[DFT (r2SCAN)] CK2N4Na2Si (Cm, No. 8) (remark: doubtful: the cell and its end members may not have kept one structure): mixing energy relative to K4SiCN4 and Na4SiCN4 in the C2/m structure = 48.75 meV/atom